First-principles data

Compound	Space group	Method	Remark	Alloy formation enthalpy from the P-3m1 parent compounds Zr2C and Ta2C [meV atom⁻¹]
Ta7ZrC4	#156	HSEsol	doubtful	14.33